Computed values

Formula & Case & Functional & Remark & Result \\
\hline
amorphous InGaZnO4 & reaction Ga-O + H2O → Ga-OH + H-O of one molecule with one Ga-O bond, at the bond with the lowest transition state found & PBE0-D3(BJ) on r2SCAN+rVV10 geometries & barely checked against measurements; a learned potential made the glass; probably about 0.2 eV too low, to judge by coupled cluster on molecules; the search is unsure in glasses with a metal; the molecule may have easier ways to react; a higher saddle may lie on the way; includes the molecule's move from another atom, where it may react more easily & energy barrier relative to the most stable pre-reaction complex at the bond 0.90 eV \\
a-SiO$_2$ with 4.1 F atoms/nm² & etch step (*O)3SiF + CHF3(g) → (*O)2SiF2 + *OCHF2 (CHF3 breaking the Si-O back bond), reacting Si: initial d(Si-F) = 1.56 Å, d(Si-O) = 1.61, 1.62, 1.64 Å, 1.64 Å bond broken, 1.45 nm² supercell & r2SCAN+rVV10 & this method missed its lab check on barriers; a lower path may exist; one patch of a glass that a learned potential made; one site of one small amorphous model; the surface is metastable, as it has a lower form & activation energy from the adsorbed state 2.85 eV; transition-state energy minus the sum of the isolated reactant energies 2.45 eV; backward activation energy E$_a$,b 3.80 eV; effective barrier (largest energy rise from an earlier to a later state along the pathway) 2.85 eV \\
hydrogen-covered silicon (001)-2×1 surface containing rebonded SB steps & reaction SiH3(g) + H* → SiH4(g) (abstraction by a radical) at a surface Si atom that is rebonded to a step, 4.73 nm² simulation cell & r2SCAN+rVV10 & this method missed its lab check on barriers; a barrierless path may exist; the surface has already gained unpaired spins & activation energy from the adsorbed state 0.55 eV \\
otherwise H-covered Si(001)-2×1 & reaction I* + H* → HI(g) (recombinative desorption) at the two atoms of one dimer (Si-I and Ge-H), 2.36 nm² cell & ωB97M-V//r2SCAN+rVV10 with a CCSD(T) cluster correction & r2SCAN+rVV10 missed its lab check on barriers; a lower path may exist; no saddle was found & forward activation energy 2.85 eV \\
β-ZrF$_4$ (100) surface & ligand transfer F* + SiFCl3 → Cl* + SiF2Cl2, which hands Cl to a top Zr atom (originally bonded to 6 F), in-plane supercell area: 1.54 nm2 & HSE06-D3(BJ)//r2SCAN+rVV10 & r2SCAN+rVV10 missed its lab check on barriers & activation energy from the adsorbed state 0.95 eV; relative energy of the transition state, with the separated reactants as zero 0.26 eV; backward barrier from the adsorbed product state 0.83 eV; effective barrier including desorption, defined as the largest rise from any state to a later state 0.95 eV \\
HfSiO$_4$ glass & reaction Hf-O + CH3OH → Hf-OCH3 + H-O of one molecule with one Hf-O bond, one representative bond of length 2.19 Å between the attacked Hf (bound to 7 O) and the departing O (bound to 1 Si and 2 Hf, at 87° and 136° to the bond) & rev-vdW-DF2 on r2SCAN+rVV10 geometries & barely checked against measurements; a learned potential made the glass; other bonds change too; probably about 0.2 eV too low, to judge by coupled cluster on molecules; the search is unsure in glasses with a metal; includes the molecule's move from another atom, where it may react more easily; the attacked bond doesn't fully break & energy barrier relative to the most stable pre-reaction complex at the bond 2.87 eV \\
hydroxylated α-Al$_2$O$_3$ substrate, (0001) face, bridging OH site density 15.3 nm⁻² & reaction O-H* + SbCl3 → O-SbCl2* + HCl (first ligand exchange), 1.37 nm² simulation cell & r2SCAN+rVV10 & this method missed its lab check on barriers; a higher saddle may lie on the way & activation energy from the adsorbed state 0.88 eV; ΔE‡ measured from the infinitely separated reactants -0.08 eV; reverse barrier from an intermediate 0.75 eV \\
clean monoclinic ZrO$_2$(-111) & reaction TiCl3* → TiCl2* + Cl* (further dissociation; following TiCl4 → TiCl3* + Cl*; the grafted Ti is bonded to two O of the surface), 1.33 nm² simulation cell & RPBE//r2SCAN+rVV10 & not checked against measurements & forward activation energy 0.08 eV; ΔE‡_rev 0.13 eV \\